- Ba5MgGa2 [I4/mcm]: r2SCAN meta-GGA total magnetic moment per atom 0.10 μ_B/atom